{"formula": "Bi5Fe2O12", "sg": "C2/m", "case": "neutral point defect V(Bi), 4i, frac. coords. 0.31 0 0.15, μ_Bi at the Bi-rich limit", "xc": "r²SCAN+U", "remark": "Another defect let the crystal relax to a form that is 2 meV per atom lower, so the crystal is unstable at 0 K", "formation enthalpy [eV]": 5.13}
{"formula": "2H-MoS2", "sg": "P63/mmc", "case": "(Ta(Mo) + V(S)) complex", "xc": "hybrid DFT (HSE06)", "remark": "shallow levels aren't counted", "highest charge state in which the defect is stable [e]": -1, "lowest stable net charge [e]": -2}